B3LYP-D4/C-PCM run on the second transition state in the aqueous cleavage of the B-N bond of B(NH2)(OH)-NHB(NH2)2 (a cluster model of boron nitride) by F⁻, 3 further explicit waters, etchant at 1 mol/L, associative path; at this point: H transfer finished: B-N distance (bond to the leaving group) = 1.575 Å, magnitude of the imaginary frequency = 1086 cm-1